Computed values

crystal, symmetry, functional, result
NaLaS2 (sodium lanthanum sulfide), I41/amd, r2SCAN+rVV10, density 3.73 g/cm³; energy above competing phases -42 meV/atom; cohesive energy 5.01 eV/atom
CrF3 (chromium(III) fluoride), Imma, r2SCAN+U, volume 12.5 Å³ per atom
Sm2Rh17, R-3m, DFT (PBE), density 11.14 g/cm³; energy above competing phases 87 meV/atom; states at Fermi level 1.82 per eV per atom
ScNiSi, F-43m, DFT (PBE), energy of formation -0.65 eV per atom
Rb3CoF6 (rubidium hexafluorocobaltate(III)), C2/m, r2SCAN+U, computed least direct gap 2.53 eV
BaAlBO4, R3, DFT (r2SCAN), net moment 0.00 μB per atom
LiCa2Ir3, P63/mmc, DFT (r2SCAN), shear modulus 42.1 GPa; Young's modulus 113 GPa
NiAl(BO3)2, P-1, r2SCAN+U, energy of formation -2.39 eV per atom